Computed values

monoclinic Mo5Co in C2/m | HSE12s | density of states within about 0.2 eV of the Fermi level: 0.578 states/eV per atom
A15 niobium-three-tin, +3% biaxial strain in the (001) plane, other dimensions held | GGA-PBEsol | density of states within about 0.2 eV of the Fermi level: 1.349 states/eV per atom | mean in-plane stress, positive in tension: 9.925 GPa
rhombohedral La4Te3 in R-3m | GGA-PBEsol | density of states within about 0.2 eV of the Fermi level: 1.012 states/eV per atom
Nb2S3Te, sheet, +0.8% uniaxial strain along a shortest lattice vector | r2SCAN+rVV10 | density of states within about 0.2 eV of the Fermi level: 0.736 states/eV per atom
tetragonal YCoIn5 in P4/mmm, +1.6% uniaxial strain along [001] | GGA-PBEsol | density of states within about 0.2 eV of the Fermi level: 0.351 states/eV per atom | energy relative to the unstrained cell: 1.836 meV/atom | uniaxial stress, positive in tension: 1.701 GPa
V5CoSi2 in P-4m2, +3.6% uniaxial strain along [110] | mBEEF | density of states within about 0.2 eV of the Fermi level: 0.745 states/eV per atom
tetragonal yttrium disilicide | r2SCAN+SOC | density of states within about 0.2 eV of the Fermi level: 0.402 states/eV per atom
monoclinic MnCo4Pd in P2/m | vdW-DF-cx | density of states within about 0.2 eV of the Fermi level: 0.874 states/eV per atom | spin polarisation near the Fermi level: -54.92 % | largest spin moment on one atom: 3.270 μB
TaCu6Ni2 in C2/m | GGA-PBEsol | density of states within about 0.2 eV of the Fermi level: 0.397 states/eV per atom
MnZnB in Cmmm | r²SCAN | density of states within about 0.2 eV of the Fermi level: 0.403 states/eV per atom | spin polarisation near the Fermi level: -18.61 % | largest spin moment on one atom: 1.397 μB
orthorhombic TaGe in Immm | MVS | density of states within about 0.2 eV of the Fermi level: 0.198 states/eV per atom | mean Fermi velocity: 4.602 10⁵ m/s
orthorhombic Ti2Ru7 in Fmmm, +1.5% uniaxial strain along [001] | OFR2 | density of states within about 0.2 eV of the Fermi level: 1.267 states/eV per atom
tetragonal Sc2LiGa2 in P4/mbm | optB88-vdW | density of states within about 0.2 eV of the Fermi level: 0.801 states/eV per atom
monoclinic FePt2Pd6 in C2/m | PBEsol+SOC | density of states within about 0.2 eV of the Fermi level: 1.094 states/eV per atom | largest spin moment on one atom: 3.257 μB | largest orbital moment on one atom, in size: 0.058 μB
trigonal Au3AgIn2 in P3m1 | HSE | density of states within about 0.2 eV of the Fermi level: 0.238 states/eV per atom
cubic TiFe2Ga in Fm-3m | r²SCAN (remark: doubtful) | density of states within about 0.2 eV of the Fermi level: 1.156 states/eV per atom | mean Fermi velocity: 2.050 10⁵ m/s | spin polarisation near the Fermi level: -59.72 % | largest spin moment on one atom: 2.499 μB
monoclinic Fe4PtMn3 in C2/m | GGA-PBEsol (remark: doubtful) | density of states within about 0.2 eV of the Fermi level: 1.120 states/eV per atom | spin polarisation near the Fermi level: -10.25 % | largest spin moment on one atom: 2.076 μB
cubic UAu4Al in F-43m | r²SCAN | density of states within about 0.2 eV of the Fermi level: 1.273 states/eV per atom | spin polarisation near the Fermi level: 87.72 % | largest spin moment on one atom: 2.721 μB
rock-salt gallium monotelluride, +0.5% uniaxial strain along [110] | r²SCAN | density of states within about 0.2 eV of the Fermi level: 0.394 states/eV per atom | mean Fermi velocity: 11.43 10⁵ m/s | energy relative to the unstrained cell: 0.076 meV/atom | uniaxial stress, positive in tension: 0.262 GPa
monoclinic Ca2AgGe2 in C2/m, on the lattice of Ca2CuGe2 | GGA-PBEsol | density of states within about 0.2 eV of the Fermi level: 0.302 states/eV per atom
cubic Cu3Mg in Pm-3m, on the lattice of Cu3Ag | optB86b-vdW | density of states within about 0.2 eV of the Fermi level: 0.308 states/eV per atom | shear modulus (Hill average): 43.83 GPa | Young's modulus (Hill average): 115.5 GPa | elastic constant C11: 135.4 GPa | elastic constant C12: 91.01 GPa | elastic constant C44: 68.91 GPa
C11b Cr2Al in I4/mmm, -1% uniaxial strain along [100] | LDA | density of states within about 0.2 eV of the Fermi level: 0.875 states/eV per atom | mean Fermi velocity: 2.695 10⁵ m/s
monoclinic Ni4In2SnSb in Pm, on the lattice of Cu4In2SnSb | r²SCAN | density of states within about 0.2 eV of the Fermi level: 0.574 states/eV per atom
orthorhombic Ta2Nb2Ru5 in Immm | HSE12 | density of states within about 0.2 eV of the Fermi level: 0.550 states/eV per atom